Calculated properties

formula & system & functional & result \\
\hline
clean anatase TiO$_2$(101) surface & C atom (bonded to 2 H, C and S) of intact adsorbed BuSH, coverage 0.86 per nm² & r2SCAN+rVV10 & interatomic distance between bonded C and H atoms 1.09 angstrom; d(C–C) 1.52 angstrom; interatomic distance between bonded C and S atoms 1.83 angstrom; height along the surface normal, measured from the adsorbate-free slab's topmost heavy atom 2.5 angstrom \\
bare Ge(100), with buckled dimers (p(2×2)) & C atom (bonded to H and 2 C) of intact adsorbed pyrrole, coverage 0.78 per nm² & r2SCAN+rVV10 & interatomic distance between bonded C and H atoms 1.08 angstrom; shortest C–C bond length 1.36 angstrom; longest C-C bond distance 1.44 angstrom; height along the surface normal, measured from the adsorbate-free slab's topmost heavy atom 2.2 angstrom \\